First-principles data

Q: What does HSE give for trigonal Be4Hg2S3Se3 (space group P3m1, No. 156)?
A: The V/N is 19.2 Å3/atom.